Within LC-ωPBE, Mg2GeSe4 (Fd-3m) (-0.75% equibiaxial strain in (001)) is found to have an E(ε) − E(0) of 0.863 meV per atom and a mean biaxial stress (tension positive) of -0.697 GPa.
Within r2SCAN+SOC, PuGa (R-3m) (remark: not the ground state) is found to have a theoretical bandgap energy of 0.00 eV.
Within HSE06 hybrid DFT, Ti8NiCu3 (P4/mmm) is found to have a DOS near E_F (about ±0.4 eV) of 0.447 states/eV per atom.
Within optB88-vdW, LiAgCu4Ga2S8 (Amm2) (at 10 GPa) is found to have a DOS near E_F (about ±0.4 eV) of 0.556 states/eV per atom.
CsIrF6 (R-3m) was studied in HSE06 hybrid DFT, where its largest on-site spin moment equals 1.401 μ_B.
La7YO12 (Pm) (at 6 GPa) was studied in DFT (PBEsol), where its median optical transition energy equals 8.219 eV.
LaLiIn (P63/mmc) was studied in OFR2, where its DOS near E_F (about ±0.2 eV) equals 0.891 states/eV per atom.
VSn2Se6 (C2/m) (+1% [010] uniaxial strain) was studied in MS-PBEl, where its total magnetic moment per atom equals 0.13 Bohr magnetons per atom.
Within rVV10, Ne (P63/mmc) (at 8 GPa) is found to have a volume per atom of 11.6 Å³/atom.
Within r2SCAN meta-GGA, InGaAlTe4 (I-4) is found to have a DOS near E_F (about ±0.4 eV) of 0.250 states/eV per atom.
IrCo3Si8 (Cmmm) was studied in DFT-LDA, where its DOS near E_F (about ±0.4 eV) equals 0.347 states/eV per atom.
Within HSE06+D3, Hf4ZrSSe9 (Cm) is found to have a lattice parameter along the a axis of 32.30 Å, a lattice constant b of 3.737 Å, a length of lattice vector c of 6.305 Å, a crystallographic density D_x of 6.755 g cm⁻³, an average distance from each atom to its closest neighbor of 2.633 Å and a conventional-cell β of 90.16 deg.